At the HSE06 + spin-orbit coupling level, electrons in CaTe3O8 [C2/c] shows a Seebeck coefficient S at T = 600 K and doping concentration 1e+18 cm⁻³ of -595 μV K⁻¹, a Seebeck coefficient S at T = 600 K and doping concentration 1e+19 cm⁻³ of -402 μV K⁻¹, a Seebeck coefficient S at T = 600 K and doping concentration 1e+20 cm⁻³ of -236 μV K⁻¹ and a Seebeck coefficient S at T = 600 K and doping concentration 1e+21 cm⁻³ of -106 μV K⁻¹.